First-principles data

Task: estimate the MACE-MPA-0 (machine-learned potential) result for Zn2La2CuAgP4 (space group Cm).
Answer: volume 20 Å³/atom

Q: What does LDA give for TaPd6In (space group No. 123)?
A: The computed band gap is 0.0 eV.